Calculated properties

SiBrI2* → SiI2* + Br* on the Si-terminated TaSi2(10-12) surface / rev-vdW-DF2 (remark: this method missed its lab check) / activation barrier from the adsorbed reactant 0.26 eV
cristobalite-like germanium(IV) selenide (I-42d, No. 122), zinc substitutional on germanium / G0W0@r2SCAN + r2SCAN+rVV10 relaxation energies (remark: not converged with the cell's size; not checked against measurements) / transition level above valence band (0/-2) 1.11 eV
Ti5Si3 (P63/mcm), Co on Si's site / RPBE on r2SCAN geometries (remark: not checked against measurements) / solution energy (against bulk Co and bulk Si) 1.83 eV
rutile TiO2 with 1 N for O and 1 F for O in 16 formula units, lowest arrangement found, stress-free, space group Fmm2, the ideal rutile cell's axes a ≤ b / DFT (LDA) (remark: the same calculation in r2SCAN+rVV10 missed its lab check; functionals disagree on how polar it is; the cell is polar, so this may be a frozen ferroelectric's response; undoped rutile TiO2 comes out much too soft) / soft-mode frequency along a 56 cm-1 / soft-mode frequency along b 56 cm-1 / soft-mode frequency along c 70 cm-1 / soft-mode share of the ionic permittivity along a 0.45 / soft-mode share of the ionic permittivity along b 0.45 / soft-mode share of the ionic permittivity along c 0.37
SiO2 on Si0.75Ge0.25(001) pseudomorphic to Si, O atom (bonded to 2 Si at 1.61 Å with an angle of 149°; 3.2 Å from the defect's centre; 0.8 Å into the amorphous SiO2 from the interface) at a Si dangling bond (backed by two Si and one Ge, a model of the Pb1 centre) (charge 0; spin moment 1 μB; 1.0 Å into the Si0.75Ge0.25 from the interface) in a stack / PBEsol ΔSCF on HSE06 geometries (remark: atoms' shifts narrowly missed their lab check; one small model of the interface; the alloy is an ordered stand-in) / initial-state part of the O 1s shift (relative to the same atom without the defect) -0.04 eV / final-state (screening) part of the O 1s shift (relative to the same atom without the defect) -0.04 eV
free-standing GeO2 in the rutile structure (P42/mnm, (001) slab, thickness = 3 cation layers), both faces clean, not allowed to lower its symmetry / one-shot HSE06 on r2SCAN+rVV10 orbitals and geometries (remark: not checked against measurements; keeps its phase only while its symmetry is held) / surface energy (mean of both faces) 2.41 J/m² / energy relative to the bulk rutile (P42/mnm) phase 1946.5 meV per cation
dissociative electron ionisation of an isolated YFCl2 molecule into YCl2⁺, atomic fluorine and 2 outgoing electrons / ωB97M-V//ωB97X-D3(BJ) (remark: not checked against measurements) / thermochemical threshold energy at 0 K 13.39 eV
gas-phase ion-pair formation e⁻ + Si(iBu)Cl3 → SiCl3⁻ + iBu⁺ (rearranged) + e⁻ / r2SCAN-D4//ωB97X-D3(BJ) (remark: not checked against measurements) / thermochemical threshold energy at 0 K 7.31 eV